Crystal & Symmetry & System & Method & Remark & Result \\
\hline
gas-phase negative ion formation via e⁻ + SnH2(OH)2 → SnH(OH)2 + H⁻ & - & - & B2GP-PLYP-D3(BJ)//ωB97X-D3(BJ) & not checked against measurements & thermochemical threshold at 0 K 2.49 eV \\
clean Ru(0001) & - & Hf(NO3)4 adsorbed on a full inhibitor layer of acetic acid (bound by AcOH → C2H3O2* + ½ H2; 7.6 per nm²), 1.57 nm² of surface per supercell & transition-state theory on rev-vdW-DF2//r2SCAN+rVV10 & not checked against measurements; the adsorbed precursor is ionized, so this holds only at about one per cell; with estimated vibrations & Ea(molecular desorption, 250 °C) in the Arrhenius rate law 0.73 eV; log10(k_des/s⁻¹) for molecular desorption at 150 °C 8.9; log10(k_des/s⁻¹) for molecular desorption at 250 °C 10.6; log10(k_des/s⁻¹) for molecular desorption at 350 °C 11.7 \\
e + AlH(C2H3) → AlH + C2H3⁻ (dissociative attachment, gas phase) & - & - & r2SCAN-D4//ωB97X-D3(BJ) & not checked against measurements & thermochemical threshold at 0 K 1.99 eV \\
α-cristobalite SiO2(101) with 4.9 Q3 silanols (single Si-OH) per nm² & - & reaction O-W(NtBu)2(NMe2)* + H2O → O-W(NtBu)2(OH)* + HNMe2 (co-reactant's ligand exchange; following O-H* + W(NtBu)2(NMe2)2 → O-W(NtBu)2(NMe2)* + HNMe2; the grafted W is bonded to one O of the surface), slab model with a 1.63 nm² lateral cell & transition-state theory on ωB97M-V//r2SCAN+rVV10 & r2SCAN+rVV10 missed its lab check on barriers; the products lie above the transition state & log₁₀ of the rate of crossing the barrier from the gas, per free site, in s⁻¹, at p = 1 Torr and T = 100 °C 1.4; log₁₀ of the rate of crossing the barrier from the gas, per free site, in s⁻¹, at p = 1 Torr and T = 200 °C 1.3; log₁₀ of the rate of crossing the barrier from the gas, per free site, in s⁻¹, at p = 1 Torr and T = 300 °C 1.2; log₁₀ of the rate of crossing the barrier from the gas, per free site, in s⁻¹, at p = 1 Torr and T = 400 °C 1.2; log10 k_ads→TS (k in s⁻¹) at 100 °C 4.1; log10 k_ads→TS (k in s⁻¹) at 200 °C 5.7 \\
Al–I bond scission on electron attachment to gas-phase AlI giving Al⁻ and neutral I & - & - & ωB97M-V//ωB97X-D3(BJ) & not checked against measurements & thermochemical threshold at 0 K 3.37 eV \\
pristine (100) surface of TiN & - & MoO2Cl2 adsorbed on a full inhibitor layer of CF3COOH (bound by CF3COOH → C2O2F3* + ½ H2; 5.6 per nm²), less one molecule per cell,, A = 1.78 nm², P = 10 Pa & transition-state theory on rev-vdW-DF2//r2SCAN+rVV10 & not checked against measurements; with estimated vibrations & lg θeq for molecular adsorption at 400 °C, with no reactions considered -5.8 \\
planar-constrained hexagonal h-GaN with 4.17% of the cations replaced by Zn and 4.17% by Ti & - & fully relaxed, single Ga44Zn2Ti2N48 SQS & PBEsol & not checked against measurements & a lattice parameter 3.314 angstrom; c-axis length 4.711 angstrom \\
additional lead atom in the amorphous Al2O3 matrix & - & charge state +4, averaged over the lowest-energy site in each cell & r2SCAN & a learned potential made the glass & net atomic charge of Pb from Bader analysis 2.13 e; spin moment of the whole cell (N↑ − N↓) 0 μB \\
Cs adatom on free-standing graphene with a F-passivated six-atom pore (one ring missing), one F on each of the 6 rim atoms & - & at the top of the penetration barrier & r2SCAN+rVV10 & the spin state depends on the k-mesh & Hirshfeld spin population of Cs, N↑ − N↓ 0.01 μB; spin moment of the whole cell (N↑ − N↓) 0.75 μB \\
gas-phase dissociative electron attachment e⁻ + InMe2(iPr) → InMe(iPr) + CH3⁻ & - & - & r2SCAN-D4//ωB97X-D3(BJ) & not checked against measurements & thermochemical threshold at 0 K 2.48 eV \\
*NH3 + *Cl → *NH2 + *HCl on Cu(111) & - & - & rev-vdW-DF2 & not checked against measurements & reaction energy relative to isolated adsorbed species, without coadsorbate interactions 1.67 eV \\
BF3 adsorbed on bare rutile TiO2(110) & - & coverage 0.87 per nm², reacted: split into BF2 (on O) and F (on Ti), 1 B-F bond opened & RPBE-D3//r2SCAN+rVV10 & not checked against measurements; depends on the slab's thickness; other products may be lower & ΔE_ads, reactive, from the gas phase (exothermic < 0) -1.11 eV \\
3C-SiC & F-43m & Re on C's site & r2SCAN with HSE06 band edges & spin-orbit coupling matters here, and is left out; less sure for a partly filled d or f shell; an unsure finite-size correction & (3+/2+) defect level above the top of the valence band 0.39 eV; (3+/2+) defect level below the bottom of the conduction band 1.84 eV \\
a-Si:H (10% H, H12Si108 cell) & - & one NH3 molecule, at one cell's bottleneck, in a ring of 17 Si atoms, centred 0.81 Å from the nearest atom of the undisturbed glass, closest contact H to H 1.64 Å, at the transition state & r2SCAN+rVV10 & a learned potential made the glass; for the intact gas, which may also react with the glass & 7th highest harmonic frequency of the guest (host atoms fixed) 780 cm-1; 8th highest harmonic frequency of the guest (host atoms fixed) 700 cm-1; 9th highest harmonic frequency of the guest (host atoms fixed) 460 cm-1; 10th highest harmonic frequency of the guest (host atoms fixed) 290 cm-1; 11th highest harmonic frequency of the guest (host atoms fixed) 180 cm-1 \\
amorphous indium gallium zinc oxide with an atomic ratio of In:Ga:Zn = 2:2:1 & - & In atom (neighbours O at 2.12, 2.13, 2.18, 2.20 and 2.34 Å; H at 1.86 Å; nearest metal In at 3.04 Å; 1.86 Å from the defect) at interstitial H (charge -1; as H on metal; nearest metals In at 1.9 Å, In at 2.0 Å, Ga at 2.6 Å, Ga at 3.1 Å and In at 3.1 Å) & LAK ΔSCF on r2SCAN geometries & not checked against measurements; a learned potential made the glass; usually not the lowest form at this charge; without the cell's charged background, about 0.2 eV higher per unit of positive charge & In 3d core-level shift (CLS) from the mean In binding energy in the pristine film -0.28 eV \\
MgO (magnesium monoxide) & - & N_O center, charge -1, atom: Mg with 1 N at 2.05 Å and 5 O at 2.14 to 2.15 Å, 2.1 Å from the defect & r2SCAN & - & ground-state partial charge on magnesium from Bader analysis 1.66 e; Mg Bader charge variation ΔQ with respect to the perfect lattice -0.01 e \\
SiF4 on the (110) surface of molybdenum & - & - & detailed balance with unit sticking on r2SCAN+rVV10//rev-vdW-DF2 & the same calculation in rev-vdW-DF2 missed its lab check on binding energies & log₁₀ of the desorption rate coefficient in s⁻¹ at 200 °C 11.8; log₁₀ of the desorption rate coefficient in s⁻¹ at 300 °C 12.2; log₁₀ of the desorption rate coefficient in s⁻¹ at 400 °C 12.5 \\
Mo3Si thermal ALD with alternating MoCl5 and SiH4 pulses, MoCl5 first, on Si-terminated Mo3Si(110) & - & doses: 10 Pa for 2 s then 100 Pa for 10 s, with 5 s purges & a mean-field microkinetic model on optB88-vdW//rev-vdW-DF2 (worse than guessing on published processes) & this model missed its lab check; some by-products' volatility is assumed; etching; that may be false, as this functional puts deposition too far uphill; the amount may depend on the film's assumed reach & net Mo GPC at 400 °C -5.5 atoms/nm²; net Si GPC at 400 °C -1.9 atoms/nm² \\
first intermediate in the aqueous cleavage of the Si-O bond of Si(OSiH3)F2-OSiH3 (a cluster model of SiO2) by HF with H3PO4 & - & 3 further explicit waters, etchant at 1 mol/L, its parts already together, associative path; at this point: adduct & B3LYP-D4/C-PCM & - & distance between the central Si and the leaving O 1.682 angstrom \\
P42/nmc tetragonal HfO2, Mg on 3.12% of cation sites, compensating O vacancies on 1.56% of O sites & - & epitaxially strained to the (111) plane of the polar phase at -3% biaxial strain, in its own lowest-energy orientation, single Hf31MgO63 SQS & r2SCAN & not checked against measurements; the tetragonal cell is distorted, and is tetragonal only on average & shortest edge length of the pseudo-cubic unit cell 5.115 angstrom; middle pseudocubic lattice parameter 5.121 angstrom; longest pseudocubic lattice parameter 5.255 angstrom \\
amorphous In-Ga-Zn oxide (In:Ga:Zn = 10:1:1) & - & O atom (bonded to 2 In and 1 Zn; 3.72 Å from the defect) at interstitial H (charge -1; as a hydroxyl; nearest metals Zn at 2.3 Å, Ga at 2.4 Å, In at 2.6 Å, In at 2.6 Å and In at 2.9 Å) & LAK on r2SCAN geometries & such values missed their lab check; a learned potential made the glass; it may ionize in a larger cell; metals trap two of the electrons, and in HSE06 such forms are almost never as stable as charge +1; includes a lasting rearrangement of the glass & ¹⁷O QCC (C_Q) 5.16 MHz \\
F_i in a-In-Ga-Zn-O (In:Ga:Zn = 1:1:4) & - & site where it relaxes to a fluoride ion in charge state -1, d(F–Zn) = 2.05, 2.18 Å, d(F–In) = 2.14 Å, EF = E_CBM, μ_F = ½E(F2) & r2SCAN & a learned potential made the glass; not checked against measurements; one site in one model; includes a lasting rearrangement of the glass & formation energy at charge -1 -3.25 eV \\
amorphous AlOF model & - & reaction Al* + 3 F* + PMe3(g) → Al vacancy + AlF3(PMe3)(g) at a top Al atom (originally bonded to 4 F and 2 O), rebuilt surface, 1.39 nm² simulation cell & RPBE//r2SCAN+rVV10 & not checked against measurements; one site of one small amorphous model & net reaction energy per atom removed 1.73 eV \\
H-covered Si(110) & - & reaction SnCl4(g) + H* → SnCl3* + HCl(g) (exchange with a surface group; the two bonds swap partners) at a surface Si atom, 1.25 nm² cell & transition-state theory on rev-vdW-DF2//r2SCAN+rVV10 & not checked against measurements & log₁₀ of the rate of crossing the barrier from the gas, per free site, in s⁻¹, at p = 1 Torr and T = 400 °C -8.2; log₁₀ of the rate of crossing the barrier from the gas, per free site, in s⁻¹, at p = 1 Torr and T = 600 °C -5.8; log₁₀ of the rate of crossing the barrier from the gas, per free site, in s⁻¹, at p = 1 Torr and T = 800 °C -4.2; log₁₀ of the rate of crossing the barrier from the gas, per free site, in s⁻¹, at p = 1 Torr and T = 1000 °C -3.1; log10 k_ads→TS (k in s⁻¹) at 400 °C 0.9; log10 k_ads→TS (k in s⁻¹) at 600 °C 3.7 \\
RP Sr2ZrO4 & - & P42/ncm symmetry, relaxed to zero stress, a ≤ b along the ideal RP parent axes & PBEsol & the same calculation in r2SCAN+rVV10 missed its lab check & soft phonon frequency for polarization along a 136 cm-1; b-axis soft-mode frequency 136 cm-1; frequency of the c-polarised soft phonon 168 cm-1; soft-mode fraction of the ionic dielectric constant along a 0.25; fraction of the b-axis ionic permittivity due to the soft mode 0.25; fraction of the c-axis ionic permittivity due to the soft mode 0.33 \\
clean Ir(111) & - & surface Ir atom (bonded to 9 Ir, and to Cl and Al of the adsorbate; 0.1 Å above the adsorbate-free surface's top heavy atom) beside intact adsorbed AlMe2Cl, 0.98 nm⁻² coverage & r2SCAN ΔSCF on r2SCAN+rVV10 geometries & its lab check passed, but had no case like this; partly dissociated, with a bond stretched by over 18% & Fermi-referenced Ir 4f7/2 XPS binding energy calibrated to a single measured peak 60.58 eV; Ir 4f7/2 chemical shift referenced to the substrate's own Ir 4f7/2 line -0.23 eV; initial-state Ir 4f7/2 chemical shift referenced to the substrate signal -0.25 eV; core-hole screening contribution to the Ir 4f7/2 BE shift relative to the substrate signal 0.02 eV \\
Mo_2 cluster on monolayer MoSe2 & - & - & r2SCAN+rVV10 & this method missed its lab check; reactions weren't searched for, so a lower one may exist & relative energy of the surface-bond-cleaving geometry versus the lowest-lying intact geometry -2.80 eV \\
bare monoclinic ZrO2(-111) & - & surface O atom (bonded to 3 Zr, and to C of the adsorbate; 0.4 Å below the adsorbate-free surface's top heavy atom) beside intact adsorbed acetic acid, coverage 0.75 per nm² & PBEsol ΔSCF on r2SCAN+rVV10 geometries & its lab check passed, but had no case like this; at best metastable, as a reacted form is lower & O 1s core-electron binding energy (CEBE) from the adsorbate-free substrate's vacuum level on a scale anchored to one measured line 536.80 eV; O 1s chemical shift referenced to the substrate's own O 1s line 1.46 eV \\
aqueous cleavage of the B-N bond of B(OH)2-NHB(NH2)2 (a cluster model of boron nitride) by H3PO4 & - & explicit solvation by 3 further H2O, 1 mol dm⁻³ etchant, by an associative mechanism & ωB97M-V/SMD//B3LYP-D4 & this method missed its lab check & ΔE_elec of the reactant complex vs. separated reactants -74.0 kJ/mol; ΔE_elec of TS1 (B-O formation) vs. separated reactants -41.9 kJ/mol; ΔEel (separated reactants → INT1 adduct) -57.1 kJ/mol; electronic energy ΔE of the second TS (transfer of H) measured from the separated reactants -38.0 kJ/mol; electronic energy of the second intermediate (adduct) relative to the isolated reactants -76.6 kJ/mol; electronic energy of TS3 (B-N bond cleavage) relative to the separated reactants -58.8 kJ/mol \\
the reaction CH3CHCH2N(CH3)CH3* → CH3CCH2N(CH3)CH3* + H* on Ni/Si-terminated NiSi(111) & - & - & harmonic transition-state theory on RPBE//rev-vdW-DF2 & - & log10 of the forward rate constant in s⁻¹ at 200 °C -1.3; log10 of the forward rate constant in s⁻¹ at 300 °C 1.2; log10 of the forward rate constant in s⁻¹ at 400 °C 3.0; base-10 logarithm of the per-site reverse rate constant in s⁻¹ at 300 °C and unit coverages 1.2 \\
gas-phase dissociative ionization e⁻ + BMe2(OSiH3) → BMe(OSiH3) + CH3⁺ + 2 e⁻ & - & - & CCSD(T)//ωB97X-D3(BJ) & not checked against measurements & thermochemical threshold at 0 K 14.14 eV \\
CuAu-I Ga0.5Al0.5As & - & W_Al center, chemically ordered alloy & r2SCAN with HSE06 band edges & spin-orbit coupling matters here, and is left out; less sure for a partly filled d or f shell & (+/0) defect level above the top of the valence band 1.10 eV; (+/0) defect level below the bottom of the conduction band 0.75 eV; (0/-) defect level above the top of the valence band 1.63 eV; (0/-) defect level below the bottom of the conduction band 0.22 eV \\